First-principles data

PET-OMAD-S (machine-learned potential) run on ThCr2Si2-type BaRu2As2 finished: volume per atom = 20.8 Å³ per atom
SevenNet-0+D3(BJ) (machine-learned potential) run on Rb2MgMnF6 (P4/mmm) (remark: not the ground state) finished: volume per atom = 14.7 Å³ per atom